Computed values

Mg3CdS4 in P-43m by DFT-HSE06 => elastic Debye temperature 316.9 K
Sr$_2$CaAs$_2$O$_8$ in R-3m by DFT-PBEsol => elastic Debye temperature 409.8 K